Computed values

1. Cs4 Fe1 O8 W1 (space group P2₁/m, monoclinic): r²SCAN, calibrated isomer shift of ⁵⁷Fe -1.01 mm/s